Formula & Space group & Case & Functional & Remark & Result \\
\hline
AlScAu$_2$ & #225 & monocrystalline, zero surface specularity, mean over crystallographic orientations & RPBE + a Boltzmann size-effect model & not checked against measurements; its bulk resistivity comes from a calculation that missed its lab check; the phonons aren't converged; the lattice has imaginary phonons at 295 K in one or more functionals & thin-film resistivity at 295 K (5 nm thick) 44.3 μΩ cm; thin-film resistivity at 295 K (10 nm thick) 38.5 μΩ cm; thin-film resistivity at 295 K (20 nm thick) 35.8 μΩ cm; thin-film resistivity at 295 K (50 nm thick) 34.3 μΩ cm \\
charge-compensated Pr-doped tetragonal ZrO$_2$ (P42/nmc) with Pr on 6.25% of cation sites and vacancies on 1.56% of O sites & - & fully relaxed Zr$_{30}$Pr$_2$O$_{63}$ supercell, one special quasi-random structure & DFT (LDA) & the same calculation in r2SCAN+rVV10 missed its lab check & mean static permittivity (at fixed strain) 39.7; lowest principal static permittivity (at fixed strain) 22.7; middle principal static permittivity (at fixed strain) 45.9; highest principal static permittivity (at fixed strain) 50.4 \\
gas-phase ion-pair formation e⁻ + GeMe2(tBu) → GeMe2⁻ + tBu⁺ + e⁻ & - & - & r2SCAN-D4//ωB97X-D3(BJ) & not checked against measurements & thermochemical threshold energy at 0 K 7.72 eV \\
Si & - & Pt at a substitutional site (Pt$_{Si}$), charge -1, spin 1/2, about C1 symmetry, nucleus: Si with 1 Pt at 2.32 Å and 3 Si at 2.34 to 2.40 Å, 2.32 Å from the atom with the most spin & DD-PBE0 on HSE06 geometries & not the lowest state that a search found; the ground state is unsure & net spin on the atom (in its Voronoi cell) 0.111 electrons \\
substitutional B on Si sites at the WSi$_2$(110)/TiN(111) interface (tetragonal WSi$_2$, Ti-terminated TiN) & - & solute coverage 1 atom per 0.71 nm², 4:9 coincidence cell, 0.2° rotation, TiN strained 1.2% and 0.4% & DFT-r2SCAN & this method missed its lab check; an idealized interface, with no sites tried inside the TiN; the conductor would break within itself first & Rice-Wang change in the work of separation per solute atom (negative if embrittling) (solute on the TiN fracture surface) 1.35 eV; change in the work of separation per area (solute on the TiN fracture surface) 0.31 J/m² \\
clean (110) facet of W & - & reaction Ru(dmbd)(CO)3 → Ru(dmbd)(CO)2* + CO* (Ru(dmbd)(CO)3 = tricarbonyl(2,3-dimethylbutadiene)ruthenium), A = 1.13 nm² per cell & r2SCAN+rVV10 & - & Ru-C distance at the transition state (a bond that the reaction breaks) 2.64 Å; lower bound on the transition state's imaginary frequency 97 cm-1 \\
SiBr$_2$N(CH$_3$)$_2$* dissociation to N(CH$_3$)$_2$* and SiBr$_2$* on the silicon-terminated (021) surface of C49-phase TiSi$_2$ (a < c < b setting) & - & - & r2SCAN+rVV10//rev-vdW-DF2 & not checked against measurements & reaction energy (each species adsorbed separately) -0.50 eV \\
gaseous IrMeF & - & name: fluoro(methyl)iridium & ωB97M-V//ωB97X-D3(BJ) & not checked against measurements; unsure, as CCSD(T) disagrees; includes a large, rough spin-orbit shift; a ground state's spin is unsure & adiabatic electron affinity (the anion is rearranged) 2.06 eV \\
dissociative attachment process e + SO$_2$F → O⁻ + SOF in the gas phase & - & - & PBE0-D3(BJ)//ωB97X-D3(BJ) & not checked against measurements & thermochemical threshold energy at 0 K 2.31 eV \\
HfO2 & Pca21 & interstitial H, charge 0, spin 1/2, about C1 symmetry, nucleus: H with 1 O at 1.05 Å and 3 Hf at 2.30 to 2.54 Å, part of the defect and with the most spin & r2SCAN on HSE06 geometries & this charge is never the stable one; the electron may be partly the host's own & isotropic ¹H hyperfine coupling a 70.4 MHz; axial ¹H hyperfine coupling b (A∥ = a + 2b) 22.6 MHz; net spin on the atom (in its Voronoi cell) 0.273 electrons \\
amorphous InGaZnO4 of low density (5.24 g/cm³) & - & Ga atom (neighbours O at 1.83, 1.86 and 1.96 Å; H at 1.55 Å; nearest metal Ga at 3.06 Å; 1.55 Å from the defect) at an O vacancy holding one H (charge -1; as H on metal; the missing O was bonded to 2 Ga and 1 Zn; nearest metals Ga at 2.0 Å, Ga at 2.2 Å, In at 2.6 Å, Zn at 2.6 Å and Ga at 3.3 Å) & DFT-r2SCAN & such values missed their lab check; a learned potential made the glass; it may ionize in a larger cell; metals trap two of the electrons, and in HSE06 such forms are almost never as stable as charge +1 & quadrupole coupling C_Q of ⁷¹Ga -25.6 MHz; field-gradient asymmetry η 0.74 \\
Cu & - & Be at a substitutional site (Be$_{Cu}$) & DFT-r2SCAN & the same calculation in PBEsol missed its lab check & isotropic principal value of the elastic dipole (positive if it expands the crystal) -2.8 eV \\